Calculated properties

| compound | space group | case | functional | remark | A_iso(⁶⁹Ga) [MHz] | b(⁶⁹Ga) (axial hf term, A∥ = a + 2b) [MHz] |
|---|---|---|---|---|---|---|
| wurtzite GaN | - | Ti in an interstitial position, charge +3, spin 1/2, about Cs symmetry, nucleus: Ga with 4 N at 1.84 to 2.04 Å and 1 Ti at 2.51 Å, 2.51 Å from the atom with the most spin, mean of 2 alike | r2SCAN on HSE06 geometries | the isotropic part lacks core polarization; in a test radical the isotropic part was over 25% off the all-electron value | -14.3 | 1.48 |
| β-Ga2O3 | C2/m | vacancy of Ga, charge -2, spin 1/2, on the Ga site with 4 O at a mean 1.84 Å, about Cs symmetry, nucleus: Ga with 4 O at 1.83 to 1.87 Å, 4.29 Å from the atom with the most spin | DD-PBE0 on HSE06 geometries | the state is in doubt; the isotropic part lacks core polarization | -3.93 | 0.37 |